Simulation summary

compound  space group  case  method  remark  result
stannite SnHgCu2Te4  -  -  BEEF-vdW  -  enthalpy of formation -0.13 eV atom⁻¹
H3GaNF3  #5  Zn-for-Ga substitution (Zn_Ga), 1 out of 6  DFT (PBEsol)  doubtful: it relaxed to a cell whose proportions differ from the given one's by over 8%  total spin magnetic moment of the cell 1 Bohr magnetons; maximum atom-resolved spin moment 0.210 Bohr magnetons
intermetallic NiAuCu2Zn4  #166  neutral Zn-site vacancy (V_Zn) (next to 3 Au, 4 Cu, 1 Ni and 6 Zn), 32-site supercell, all Δμ = 0 relative to the elemental phases  r2SCAN+rVV10  -  formation energy 1.11 eV
AuCuSi (gold copper silicide)  #216  -  GAM  doubtful  N(E) within ~0.4 eV of EF 0.396 states/eV per atom
ZnCd2HgTe4  P-42m  -  MACE-MPA-0 (machine-learned potential)  -  transverse elastic wave velocity in the polycrystal 1.530 km s⁻¹; elastic-constant Debye temperature TD 156.2 K
Sn2Cd2Pb4AsTe7  #8  dopant pair: middle  DFT (LDA)  -  pair interaction energy (negative = attractive) 0.012 eV
intermetallic YScCu  #157  neutral Sc-site vacancy (V_Sc), 27-site supercell, all Δμ = 0 relative to the elemental phases  DFT (r2SCAN)  -  formation energy 1.77 eV
intermetallic Ca3PdAg2  #123  neutral Ca-site vacancy (V_Ca) (14-fold site), 24-site supercell  DFT (PBEsol)  doubtful  N(E) within ~0.4 eV of EF 0.498 states/eV per atom